| formula | system | theory | remark | result |
|---|---|---|---|---|
| solid Ti(C18H15As)2Cl4 (C18H15As has SMILES c1ccc([As](c2ccccc2)c2ccccc2)cc1) | molecular crystal, space group P-1, Z = 1 per primitive cell, ordered model of a disordered crystal | PBE0-D4//rev-vdW-DF2 | the same calculation in rev-vdW-DF2 missed its lab check on differences between like compounds; melting and decomposition are ignored; this method overstates metal-organics' vapor pressures, on average over tenfold; a very soft mode may overstate the entropy and pressure | base-10 logarithm of the vapor pressure in Pa at 25 °C -17.9; base-10 logarithm of the vapor pressure in Pa at 300 °C 1.7; base-10 logarithm of the vapor pressure in Pa at 350 °C 3.4; base-10 logarithm of the vapor pressure in Pa at 400 °C 4.8; sublimation temperature T$_{sub}$ at a vapour pressure of 1 mmHg 584 K |
| solid Fe(C11H11ClSi) (C11H11ClSi has SMILES C[Si](Cl)(c1ccc[cH-]1)c1ccc[cH-]1) | molecular crystal, space group Cc, Z = 2 per primitive cell | r2SCAN-D4//rev-vdW-DF2 | the same calculation in rev-vdW-DF2 missed its lab check on differences between like compounds; melting and decomposition are ignored; this method overstates metal-organics' vapor pressures, on average over tenfold | base-10 logarithm of the vapor pressure in Pa at 25 °C 0.3; base-10 logarithm of the vapor pressure in Pa at 50 °C 1.5; base-10 logarithm of the vapor pressure in Pa at 100 °C 3.3; base-10 logarithm of the vapor pressure in Pa at 150 °C 4.6; sublimation temperature T$_{sub}$ at a vapour pressure of 1 mmHg 340 K |
| solid Re(C6H5O)(CO)3 (C6H5O has SMILES [O-]C=C1C=CC=C1) | molecular crystal, space group P21/c, 4 formula units per primitive cell | r2SCAN-D4//rev-vdW-DF2 | the same calculation in rev-vdW-DF2 missed its lab check on differences between like compounds; melting and decomposition are ignored; this method overstates metal-organics' vapor pressures, on average over tenfold | base-10 logarithm of the vapor pressure in Pa at 25 °C -0.8; base-10 logarithm of the vapor pressure in Pa at 50 °C 0.5; base-10 logarithm of the vapor pressure in Pa at 100 °C 2.6; base-10 logarithm of the vapor pressure in Pa at 150 °C 4.2; sublimation temperature T$_{sub}$ at a vapour pressure of 1 mmHg 360 K |
| solid Cu2(iPr-amd)2 | molecular solid, space group: C2/c, formula units per primitive cell: 4 | rev-vdW-DF2 | this method missed its lab check on differences between like compounds; melting and decomposition are ignored; this method overstates metal-organics' vapor pressures, on average over tenfold; a very soft mode may overstate the entropy and pressure; this functional's sublimation energies depend on the pseudopotentials | base-10 logarithm of the vapor pressure in Pa at 150 °C 0.5 |